Simulation summary

According to HSE, HgRh(SO4)2 (P-1) has a calculated band gap of 1.49 eV.
According to HSE, the nickel iridium sulfide Ni8IrS8 (#225) has a calculated band gap of 0.00 eV.
According to HSE, the Ni-Pd-Pt compound NiPd4Pt (#12) has a calculated band gap of 0.00 eV.
At the HSE level, dipotassium imidodisulfate (#15) shows a calculated band gap of 7.16 eV.